[HSE06 hybrid DFT] β-Ga2O3 in C2/m, K on Ga's site, charge +1, spin 3/2, on the Ga site with 4 O at a mean 1.84 Å, about C1 symmetry, nucleus: O with 3 Ga at 1.86 to 2.05 Å, 5.41 Å from the atom with the most spin (remark: a lower, rearranged state exists): isotropic ¹⁷O hyperfine coupling a = -17.8 MHz, axial ¹⁷O hyperfine coupling b (A∥ = a + 2b) = -11.7 MHz, quadrupole coupling eQVzz/h of ¹⁷O = 2.02 MHz, field-gradient asymmetry η = 0.25, net spin on the atom (in its Voronoi cell) = 0.204 electrons, net s spin on the atom (in its PAW sphere) = 0.008 electrons